| Formula | Space group | System | Functional | Remark | Result | observed |
|---|---|---|---|---|---|---|
| lanthanum copper silicide (La₂CuSi₂) | No. 12 | - | DFT (r2SCAN) | - | length of lattice vector a 11.23 Å; lattice constant b 4.263 Å; cell parameter along the c axis 10.84 Å; ρ_calc 5.785 g/cm³; ⟨d_NN⟩ 2.705 Å; β (conventional cell) 118.4 ° | - |
| YSc4AlN6 | Pmmm | In substituting for Sc (site 1 of 2), 1 in 8 | hybrid DFT (HSE06) | doubtful: it includes the strain energy of another functional's geometry | substitution energy 4.67 eV | - |
| NbCoPb | F-43m | - | DFT (LDA) | - | shear modulus (VRH average) 69.93 GPa; VRH-averaged elastic modulus E 184.2 GPa; C11 301.2 GPa; C12 101.2 GPa; C44 54.85 GPa; Poisson's ratio (Voigt–Reuss–Hill average) 0.317 | - |
| (110)-oriented intermetallic Sc₅NiAg₄ surface | No. 123 | 4.6 Å thick film | DFT (r2SCAN) | - | ⟨d_NN⟩ 2.684 Å; vertical distance between the film's topmost and bottommost nuclei 2.438 Å; separation of the closest pair of atoms 2.442 Å | - |
| Zn₃Cd₂TeSSe₃ | No. 6 | - | Stillinger-Weber (force field) | - | speed of sound (shear waves, polycrystal) 2.400 km s⁻¹; Debye temperature Θ_D from the average sound velocity 272.2 K | - |
| niobium iridium silicide (NbIr₃Si₂) | No. 123 | - | DFT (r2SCAN) | - | length of lattice vector a 2.856 Å; cell parameter along the c axis 10.28 Å; ρ_calc 14.37 g/cm³; ⟨d_NN⟩ 2.554 Å; mean Si–neighbor distance (8 nearest neighbors) 2.530 Å | - |
| intermetallic V₄Cr₂Mn₃ | No. 164 | - | DFT (r2SCAN) | - | volume per atom 11.7 Å3/atom | - |
| NbZnGa | P4/nmm | (001) surface, 13.6 Å film | PBEsol+DMFT | - | largest screened d-shell local moment in the paramagnetic phase 0.247 Bohr magnetons; maximum equal-time d-shell moment 1.822 Bohr magnetons; effective mass enhancement 1.175 | - |
| (010)-oriented intermetallic CrRu₂ surface | No. 62 | 8.0 Å thick film | DFT (r2SCAN) | doubtful: a missing or small moment may come from starting with too little spin, or none | density of states within about 0.2 eV of the Fermi energy 0.987 states/eV per atom | - |
| magnesium ruthenium nickel carbide (MgRuNi₂C) | No. 123 | - | vdW-DF-cx | doubtful: the average over energy may be far from the value at the Fermi level itself, and can even change the other way | density of states within about 0.4 eV of the Fermi energy 0.491 states/eV per atom | - |
| intermetallic SrZnGa | No. 194 | Cd-for-Zn substitution, 1/8 substitution | DFT-PBEsol | - | average bond length at the dopant site (3 nearest neighbors) 2.719 Å; volume change per atom 1.229 % | - |
| HCoOCl | No. 186 | - | DFT-PBEsol | - | magnetization M 0.75 Bohr magnetons per atom | - |
| (110)-oriented intermetallic Mn₃Pt₂Ni₅ surface | No. 47 | 6.3 Å thick film | MACE-MPA-0 (machine-learned potential) | - | surface energy γ 1.61 J/m2 | - |
| ZrP₂O₇ | No. 58 | As-for-P substitution, 1/8 substitution | DFT-PBEsol | doubtful: two programs disagree under PBEsol | substitution energy 3.98 eV | - |
| intermetallic Pd₃Au₃Ag | No. 176 | - | DFT-PBEsol | - | lowest q = 0 optical phonon frequency ν_opt (minus sign if imaginary) 61.50 cm⁻¹ | - |
| scandium cobalt phosphide (ScCoP) | No. 62 | (010)-oriented surface, 9.3 Å thick film | DFT-PBEsol | - | density of states within about 0.2 eV of the Fermi energy 0.758 states/eV per atom | - |
| chalcopyrite MgSiAs₂ | - | Nb-for-Mg substitution, 1/16 substitution | r2SCAN+D3(BJ) | - | net spin magnetisation per cell 3 Bohr magnetons; max. atomic spin moment m_s 1.651 Bohr magnetons | - |
| LiNaSiH₆ | No. 149 | neutral missing Li atom, 72 atoms per supercell | vdW-DF-cx | - | net spin magnetisation per cell 1 Bohr magnetons; max. atomic spin moment m_s 0.038 Bohr magnetons | - |
| HfPt8 | I4/mmm | (100) surface, 4.2 Å film | hybrid DFT (HSE06) | - | density of states within about 0.2 eV of the Fermi energy 1.158 states/eV per atom | - |
| intermetallic Pd₁₂AgSn₃ | No. 123 | neutral Ag-on-Sn antisite defect (site 1 of 2), 32-atom supercell, referenced to the pure elements | hybrid DFT (HSE06) | doubtful: it includes the strain energy of another functional's geometry | E_form 2.30 eV | - |
| Rb2KTlI4 | P2/m | neutral I vacancy (next to 1 K, 3 Rb and 2 Tl), 32-atom cell, from the pure elements | r2SCAN+D3(BJ) | doubtful: it includes the strain energy of another functional's geometry | E_form 3.75 eV | - |
| (001)-oriented intermetallic BaAuGa surface | No. 198 | 13.8 Å thick film | DFT (r2SCAN) | - | work function φ 2.75 eV | - |
| Sr₄SiGeO₈ | No. 65 | - | N12 | - | formation enthalpy -2.61 eV per atom | - |
| intermetallic Ti₂CoGa | No. 123 | - | HSE12 | - | density of states within about 0.4 eV of the Fermi energy 0.372 states/eV per atom | - |
| hafnium titanium nickel silicide (HfTiNi₂Si₂) | No. 31 | (100)-oriented surface, 5.5 Å thick film | DFT (r2SCAN) | - | work function φ 4.50 eV | - |
| molybdenum nickel boride (Mo₃NiB₃) | No. 63 | - | vdW-DF2 | - | density of states within about 0.4 eV of the Fermi energy 0.398 states/eV per atom | - |
| (100)-oriented intermetallic Au₆AgIn₂ surface | No. 136 | 8.9 Å thick film | DFT-PBEsol | - | calculated band-gap energy 0.00 eV | - |
| Cs2BaCd2Se4 | C2/m | - | DFT-PBEsol | - | calculated direct band gap 1.467 eV | - |
| KRbLi2Te2 | P4mm | - | PET-OMat-S (machine-learned potential) | - | volume per atom 31.8 Å3/atom | - |
| zirconium aluminum arsenide (Zr₄AlAs) | No. 124 | - | DFT (r2SCAN) | - | volume per atom 20.3 Å3/atom | - |
| Ga-III | I4/mmm | (110) surface, 6.0 Å film | MVS | doubtful: the run may have ended in a false, metastable or unconverged electronic or spin state | work function φ 4.74 eV | Ga (Cmce): work function 4.2 eV (metallic) |
| cadmium tin oxide (Cd₂SnO₄) | No. 55 | As-for-Cd substitution, 1/8 substitution | DFT-PBEsol | - | calculated largest energy gap near the Fermi level 0.823 eV; calculated highest occupied to lowest unoccupied eigenvalue gap 0.000 eV | - |